Computed values

crystal	space group	case	functional	remark	formation energy [eV]
La8PtPd5	I-4	neutral Pd vacancy (site 1 of 2), 28-atom cell, from the pure elements	DFT (PBEsol)	-	1.72
InSbSTe2	P1	neutral In vacancy (site 2 of 2), 30-atom cell, from the pure elements	rVV10	doubtful	1.64
Fe5Ni3	Cmmm	neutral Ni vacancy (next to 10 Fe and 2 Ni), 32-atom cell, Ni-rich	DFT (r2SCAN)	doubtful: it relaxed to a cell whose proportions differ from the given one's by over 8%	2.10
LaRhPF	P4/nmm	neutral F vacancy (V_F), 32-atom host supercell, chemical potentials taken from the elemental phases	DFT (r2SCAN)	-	6.13
Pd9AgZn2	P4/mmm	neutral Pd vacancy (V_Pd) (site 2 of 4), 48-atom host supercell, chemical potentials taken from the elemental phases	vdW-DF2	doubtful: it includes the strain energy of another functional's geometry	-0.27
Hf2TiCu4Si4	C2/m	neutral Cu on the Si site (Cu_Si) (next to 6 Cu, 2 Hf and 1 Ti), 33-atom host supercell, chemical potentials taken from the elemental phases	r²SCAN+rVV10	doubtful: it includes the strain energy of another functional's geometry	0.83
La6AsP2Se3	C2/m	neutral He interstitial (He_i), 36-atom host supercell, chemical potentials taken from the elemental phases	MACE-MPA-0 (machine-learned potential)	-	0.58
Ca2Pd4InSb3	P-4m2	neutral Pd on the Ca site (Pd_Ca), 30-atom host supercell, chemical potentials taken from the elemental phases	DFT (PBEsol)	-	3.07
MoPt12In3	P4/mmm	neutral In vacancy (V_In) (site 2 of 2), 32-atom host supercell, chemical potentials taken from the elemental phases	DFT (r2SCAN)	-	2.68
CuInGa4O8	F-43m	neutral O vacancy (V_O) (next to 3 Ga and 1 In), 28-atom host supercell, chemical potentials taken from the elemental phases	MACE-MPA-0 (machine-learned potential)	-	4.24
LaPt2ZnSi	P4/nmm	neutral C interstitial, 30-atom cell, from the pure elements	PET-OMAD-S (machine-learned potential)	-	1.89
W2MoSe2Te4	P3m1	neutral Te vacancy (site 4 of 4), 36-atom cell, from the pure elements	hybrid DFT (HSE06)	doubtful: it includes the strain energy of another functional's geometry	2.58